| Crystal | System | Method | Remark | Result |
|---|---|---|---|---|
| gas-phase reaction V(NtBu)(OtBu)3 → V(NtBu)(OH)(OtBu)2 + Me2C=CH2 | - | PBE0-D3(BJ) | not checked against measurements | heat of reaction at 298 K (ΔH, negative if exothermic) 80.6 kJ/mol; reaction entropy at a temperature of 298 K and a pressure of 1 bar 205 J/(mol K) |
| gas-phase reaction Sb(NEtMe)3 → Sb(NHMe)(NEtMe)2 + C2H4 | - | ωB97M(2)//PBE0-D3(BJ) | not checked against measurements | heat of reaction at 298 K (ΔH, negative if exothermic) 82.2 kJ/mol |
| the gas-phase reaction HiPr-amd → CH3CH(CH3)NHC(CH3)N + CH3CHCH3 | HiPr-amd: N,N'-diisopropylacetamidine | rev-vdW-DF2//PBE0-D3(BJ) | not checked against measurements | ΔH_rxn at 298 K 315.5 kJ/mol |
| gas-phase reaction SnH3(iPr) → SnH2 + C3H8 | - | r2SCAN-D4//PBE0-D3(BJ) | not checked against measurements | heat of reaction at 298 K (ΔH, negative if exothermic) 55.9 kJ/mol |